NaAcTl2 (space group Fm-3m)
functional: r²SCAN+rVV10
net moment: 0.00 μB/atom

CsAgPdCl6 (space group F-43m, no. 216)
functional: HSEsol
calculated least direct gap: 1.21 eV
density: 3.84 g/cm³
energy above competing phases: 89 meV/atom

Co8Ni3Cu3 (space group P4/mmm, no. 123), u: 7.3, double counting: fixed, kelvin: 600
functional: PBEsol+DMFT at 600 K with U = 7.3 eV and a fixed double counting, paramagnetic
paramagnet's gap by DMFT: 0.0 eV
mass enhancement by DMFT: 2.4
electronic heat capacity coefficient γ by DMFT, per formula unit: 232.4 mJ/(mol K²)
paramagnet's largest lasting local moment along one axis by DMFT: 1.0 μB
largest instantaneous local moment along one axis by DMFT: 1.67 μB

TiWO4 (space group C2/m)
functional: r2SCAN meta-GGA
remark: metallic, and in good metals electrons carry most of the heat
Debye mean of the sound speeds: 4.17 km/s
highest sound speed in any direction: 7.99 km/s
lowest sound speed in any direction: 2.58 km/s
acoustic impedance of a polycrystal: 54.4 MRayl
least lattice thermal conductivity at 300 K by Cahill's model: 1.33 W/(m K)

CsNaSnSe3 (space group Cmcm)
functional: r²SCAN+rVV10
net moment: 0.00 μB/atom

SrMnN2 (space group R-3m, no. 166)
functional: r2SCAN meta-GGA
largest atomic moment: 2.87 μB
magnetisation: 0.00 T
lead of parallel spins over the best other order: -7 meV per magnetic atom

KCuMgSe2 (space group I-4m2, no. 119)
functional: r2SCAN meta-GGA
volume: 23.7 Å³/atom

KLaP2S6 (space group P21, no. 4)
functional: HSE06 hybrid DFT
calculated band gap: 3.67 eV

Rb4Au5 (space group R-3m)
functional: DFT (PBEsol)
net moment: 0.00 μB/atom

La2SeS2 (space group Pnma)
functional: r2SCAN meta-GGA
density: 5.32 g/cm³
energy above competing phases: -5 meV/atom

LaCo3Cu2 (space group P6/mmm, no. 191), double counting: fixed, kelvin: 600
functional: PBEsol+DMFT at 600 K with a fixed double counting
magnetic ions' share of the states at the poorer edge of the gap by DMFT, taken as 0 if there is no gap or a wide band sets it: 0.0 %

potassium tetrafluoroferrate(III) (space group Pm, no. 6)
functional: DFT (PBE)
energy of formation: -2.41 eV/atom